First-principles data

HfTaSi, film, in (100) orientation,, about 11 Å thick (on the ordered crystal's own axes), with Zr for the outermost Ta by r2SCAN => density of states N(E) averaged over approximately EF ± 0.2 eV 0.691 states/eV per atom
CaPt₂Ga₂ [I4/mmm] by LDA => density of states N(E) averaged over approximately EF ± 0.2 eV 0.439 states/eV per atom
HfCo₂B₂ (100) [I4/mmm], 3.4 Å film by r2SCAN => density of states N(E) averaged over approximately EF ± 0.2 eV 1.057 states/eV per atom
Ti₈Ta (110) [I4/mmm], 12.2 Å film by r2SCAN+D3(BJ) => density of states N(E) averaged over approximately EF ± 0.2 eV 1.872 states/eV per atom
Fe₅Pt₄Pd [P2/m] by vdW-DF => density of states N(E) averaged over approximately EF ± 0.2 eV 0.614 states/eV per atom, spin polarization ratio near the Fermi energy -43.07 %, highest spin moment of any atom 2.867 Bohr magnetons
TiNbSi₄ (100) [C2/m], 20.4 Å film by mBEEF => density of states N(E) averaged over approximately EF ± 0.2 eV 0.479 states/eV per atom
ScCl [R-3m], freestanding sheet, 2 layers by TM => density of states N(E) averaged over approximately EF ± 0.2 eV 1.736 states/eV per atom
WRu₄Al₃ (100) [I4/mmm], 6.4 Å film by r2SCAN => density of states N(E) averaged over approximately EF ± 0.2 eV 0.752 states/eV per atom
Cr₄Fe [C2/m] by HSE06 => density of states N(E) averaged over approximately EF ± 0.2 eV 0.380 states/eV per atom, spin polarization ratio near the Fermi energy 6.96 %, highest spin moment of any atom 3.014 Bohr magnetons
HfZrRuRh (110) [F-43m], 9.1 Å film by r2SCAN+rVV10+SOC => density of states N(E) averaged over approximately EF ± 0.2 eV 0.511 states/eV per atom
FePt₂Ni₆ (001) [C2/m], 7.2 Å film by r2SCAN => density of states N(E) averaged over approximately EF ± 0.2 eV 0.923 states/eV per atom, spin polarization ratio near the Fermi energy -70.35 %, highest spin moment of any atom 3.196 Bohr magnetons
YZnNiGe₂ (100) [I-4m2], 8.0 Å film by HISS => density of states N(E) averaged over approximately EF ± 0.2 eV 0.328 states/eV per atom